Calculated properties

formula & symmetry & case & theory & remark & result & lab value \\
\hline
BaCaPbBi & Pmmm & - & r²SCAN & - & calculated density 7.085 g/cm3; average nearest-neighbour interatomic distance 3.600 Å; a-axis lattice constant 4.752 Å; cell parameter along the b axis 5.411 Å; cell length c 5.411 Å; ⟨d⟩ from the Pb site to its 12 NNs 3.676 Å & - \\
Al4 Pt1 Si1 & P4/mmm & - & PET-OMat-S (machine-learned potential) & without LO-TO splitting & ω_max(Γ) 314 cm-1 & - \\
TaAl & P-6m2 & - & PET-OMAD-S (machine-learned potential) & - & volume 17 Å^3/atom & - \\
Al3 As1 Sb2 & P3m1 & -2.4% biaxial strain in the (0001) plane & PET-MAD-S 1.6 (machine-learned potential) & - & κ_l,avg (300 K) 30.93 W m⁻¹ K⁻¹; lattice thermal conductivity perpendicular to the c axis at 300 K 32.67 W m⁻¹ K⁻¹; c-axis lattice thermal conductivity at 300 K 27.46 W m⁻¹ K⁻¹; average κ_L at 300 K (isotopically pure) 31.40 W m⁻¹ K⁻¹ & - \\
Al1 C1 N1 Si1 & P3m1 & +1.2% biaxial strain in the (0001) plane & r²SCAN & without LO-TO splitting & ω_max(Γ) 783 cm-1 & - \\
CaCdAsH & P63mc & - & MACE-MPA-0 (machine-learned potential) & - & volume 21 Å^3/atom & - \\
Ti3TaMoAl & I4/mmm & - & r²SCAN & - & computed E_g 0.0 eV & - \\
Cd1 O4 Rb2 Zr1 & I-4 & on the lattice of K2CdZrO4 & HSE & doubtful: it relaxed to a cell whose proportions differ from the given one's by over 8% & lowest zone-centre optic mode frequency (negative when imaginary) 74.87 cm-1 & - \\
Ru3 Sc2 Si3 Ta1 & Amm2 & - & LAK & - & DOS within ~0.2 eV of E_F 0.408 states/eV per atom & - \\
Ba1 Ni1 Si1 & P4/nmm & - & r²SCAN & - & volume 27 Å^3/atom & - \\
Ti2ZnAl & I4/mmm & - & PBEsol+DMFT & - & maximum long-time d-shell magnetic moment in the paramagnetic phase 0.380 Bohr magnetons; highest instantaneous on-site magnetic moment of the d electrons 1.707 Bohr magnetons; quasiparticle mass renormalization 1.431 & - \\
S & P3221 & +1.5% uniaxial strain along [0001] & rVV10 & doubtful: it relaxed to a cell whose proportions differ from the given one's by over 8%; without LO-TO splitting & ω_max(Γ) 468 cm-1 & unstrained S (orthorhombic (rhombic), Fddd): highest zone-centre phonon 473 cm⁻¹ (polycrystal, 300 K, Raman-active Ag internal mode, Raman scattering) \\
Ca3Cu2Zn2P4 & P-3m1 & -3% uniaxial strain along [0001] & GGA-PBEsol & - & lowest zone-centre optic mode frequency (negative when imaginary) 60.53 cm-1 & - \\
La3Tl3S3TeSe2 & Cm & - & GW (G0W0 from r²SCAN) & - & computed E_g 2.7 eV & - \\
Hg1 S2 Sn1 & R3m & - & GGA-PBEsol & doubtful & mean electronic dielectric constant ε_∞ 12.20; n_avg (long-wavelength limit, mean over directions) 3.493 & - \\
V3Cu & Cmmm & - & r²SCAN & without LO-TO splitting & ω_max(Γ) 278 cm-1 & - \\
kagome-staircase nickel orthovanadate & - & - & DD-r²SCANH & - & net magnetic moment μ 0.5 μB per atom & - \\
Hf2Nb2C3N & Pmmm & - & GGA-PBEsol & - & DOS within ~0.2 eV of E_F 0.241 states/eV per atom; Voigt–Reuss–Hill shear modulus 199.4 GPa; VRH Young's modulus 483.8 GPa; ν (Hill average) 0.213; polycrystalline longitudinal sound velocity 7.138 km/s; transverse elastic wave velocity in the polycrystal 4.311 km/s & - \\
TiTe3 (titanium tritelluride) & P2_1/m & - & r²SCAN+D3(BJ) & - & volume 27 Å^3/atom & - \\
Ge1 Sb1 Sc1 Te4 & R3m & - & r²SCAN+rVV10 & - & lowest zone-centre optic mode frequency (negative when imaginary) 33.31 cm-1 & - \\
GaVO4 (gallium orthovanadate) & P2/c & - & r²SCAN & doubtful & m_h* (harmonic average over directions) 1.111 m_0 & - \\
Ca1 F4 Pb1 & P4/mmm & - & SCAN+rVV10 & - & computed lowest direct bandgap 5.006 eV & - \\
In1 Mg7 & Fm-3m & - & r²SCAN+D3(BJ)+SOC & - & enthalpy of formation 0.0 eV atom⁻¹ & - \\
I4 Pb1 Tl2 & C2/m & - & HSE & - & enthalpy of formation -0.8 eV atom⁻¹ & - \\